Calculated properties

In3GaSe3S (Pmc21), 2D slab, 2 layers thick by DFT-LDA => electron affinity 4.9 eV
Ag2V3S6Se (P-62m), (10-10) surface, 9.4 Å film by GGA-PBEsol => surface energy 1.1 J/m2
GeSi11 (P31m) by LAK => calculated widest gap near the Fermi level 1.002 eV, calculated gap between filled and empty levels 1.002 eV
CaIr2O6 (P-31m), (11-20) surface, 5.2 Å film by r2SCAN meta-GGA => calculated band gap 0.0 eV
TaCo4Cu (F-43m), neutral Cu-on-Co antisite (Cu_Co), 24 atoms per supercell, pure elements as reference by DFT-LDA (remark: doubtful: it includes the strain energy of another functional's geometry) => formation energy 0.3 eV
AgAu3Cu2Ga4 (Amm2) by GGA-PBEsol (remark: doubtful: it relaxed to a cell whose proportions differ from the given one's by over 8%) => density of states within about 0.4 eV of the Fermi level 0.294 states/eV per atom, highest zone-centre vibration of the computed cell 223.0 cm⁻¹, energy of mixing from Ag2CuGa2 and Au2CuGa2 in the I4mm structure -3.282 meV/atom
Cu2HfSe2S (P21/m) by r2SCAN meta-GGA => volume 20 Å³/atom
Hf2TaSnS8 (P3m1), neutral Sn-on-Hf antisite (Sn_Hf) (site 1 of 2), calculated in a cell of 48 atoms by TASK (remark: doubtful: the average over energy may be far from the value at the Fermi level itself, and can even change the other way) => density of states within about 0.4 eV of the Fermi level 0.161 states/eV per atom
Cr2ZrS4, thin (001)-oriented layer, ≈11-Å-thick layer, indices in the ordered crystal's lattice basis by DFT-LDA => calculated band gap 0.0 eV
CaLa2CBi (P4/mmm), B substitutional on C (B_C), x_B = 16.7% by r2SCAN meta-GGA => lattice constant a 5.243 Å, lattice constant c 5.082 Å, mean distance from the doped site to its 6 nearest neighbours 2.642 Å, change in volume per atom 1.167 %
NbIrCuAl (F-43m), In substitutional on Al (In_Al), 1 out of 8 by HSE06 hybrid DFT => calculated widest gap near the Fermi level 0.507 eV, calculated gap between filled and empty levels 0.507 eV
CsC2N2I3 (Pmmn), O substitutional on N (O_N), 1 out of 8 by DD-RSH-CAM => calculated gap between filled and empty levels 3.021 eV, net spin moment of the cell 1 μB, largest spin moment on one atom 0.428 μB